First-principles data

| compound | symmetry | case | functional | remark | ΔE_f [eV atom⁻¹] |
|---|---|---|---|---|---|
| MgAsTe2Br | C2/m | - | hybrid DFT (HSE06) | - | -0.65 |
| YHBrI | R3m | nanosheet, layer count 1 | PET-OMat-S+D3(BJ) (machine-learned potential) | - | -1.59 |
| Ag2CdGeSeTe3 | Ama2 | - | vdW-DF-cx | doubtful: it includes the strain energy of another functional's geometry | -0.06 |
| Nb3WNi4Ge4 | Pm | - | r2SCAN-L | doubtful: it includes the strain energy of another functional's geometry | -0.35 |
| PbI2 | P3m1 | nanosheet, layer count 1 | DFT (r2SCAN) | doubtful: it includes the strain energy of another functional's geometry | -0.91 |
| PdCu4Zn5 | P4/mmm | - | SOGGA | doubtful: it includes the strain energy of another functional's geometry | -0.19 |
| ordered TiIrSi0.5Ge0.5 | P-6m2 | - | vdW-DF-cx | - | -0.80 |
| Sc2Cu2In | P4/mbm | - | r2SCAN+SOC | doubtful: it includes the strain energy of another functional's geometry | -0.43 |
| Nb2WSi2 | P4/mbm | - | DFT (PBEsol) | - | -0.56 |
| ordered Ta0.5Nb0.5WCo6 | Fmm2 | - | DFT (r2SCAN) | doubtful | 0.03 |
| AuInSb | P3m1 | - | DFT (PBEsol) | - | -0.07 |
| TaPd9Sb2 | P4/mmm | - | DFT (r2SCAN) | - | -0.40 |
| Ti3Ru | Immm | - | r2SCAN+rVV10 | - | -0.44 |
| ordered Ag2ZnSn0.5Si0.5O4 | P1 | - | DFT (r2SCAN) | - | -1.33 |
| Si8Ge3C3Sn2 | Pm | - | PET-OMat-S (machine-learned potential) | - | 0.36 |
| HgMg2SeSTe | Cm | - | PET-OMat-S (machine-learned potential) | - | -0.85 |
| ordered Ni2BiSbAs0.5P1.5 | P1 | - | DFT (PBEsol) | - | -0.21 |
| NbP2 | C2/m | - | DFT (LDA) | doubtful: it includes the strain energy of another functional's geometry | -0.80 |
| CaMg2Ir | Cmcm | - | DFT (PBEsol) | - | -0.30 |
| Ta4V4Ga3Ge | P2/m | - | DFT (r2SCAN) | - | -0.29 |
| LaIr4Ge6 | I-42m | - | hybrid DFT (HSE06) | doubtful: it includes the strain energy of another functional's geometry | -0.63 |
| InAlNSb | P3m1 | - | TM | doubtful: it includes the strain energy of another functional's geometry | 0.03 |
| ordered BaCoSi0.25Ge0.75 | I4mm | - | DFT (PBEsol) | - | -0.44 |
| Co5Al6 | Immm | - | OFR2 | doubtful: it includes the strain energy of another functional's geometry | -0.55 |
| TaRh | P2/m | - | TM | doubtful: it includes the strain energy of another functional's geometry | -0.43 |
| Co2Ni3 | C2/m | - | DFT (r2SCAN) | - | -0.01 |
| CsPbBiCl6 | P312 | - | PBEsol+D3(BJ) | doubtful: it includes the strain energy of another functional's geometry | -1.45 |
| TaTi2Nb12 | I4/m | - | hybrid DFT (HSE06) | - | 0.02 |
| Ti3Ir2CuGaAl2 | Amm2 | - | DFT (LDA) | doubtful: it includes the strain energy of another functional's geometry | -0.69 |
| Ti4Fe | I4/m | - | DFT (r2SCAN) | - | -0.06 |
| ordered Hf0.25Zr0.25Ti0.5O2 | I-4 | - | MACE-MPA-0 (machine-learned potential) | - | -3.39 |
| MgLaIrSi2 | I-4m2 | - | optB86b-vdW | doubtful: it includes the strain energy of another functional's geometry | -0.74 |